First-principles data

| compound | symmetry | functional | remark | computed band gap [eV] |
|---|---|---|---|---|
| Zn₂SiS₄ | I4̄2m | hybrid DFT (HSE06) | - | 4.11 |
| AgGa₂AsSe₂ | I4̄m2 | DD-r2SCANH with spin-orbit coupling | - | 0.83 |
| strontium praseodymium scandium oxide (SrPrScO₄) | P2₁2₁2₁ | hybrid DFT (HSE06) | 4f levels left out | 5.65 |
| CaBe8Cd7Sn16P32 | P-4 | r2SCANh | - | 1.69 |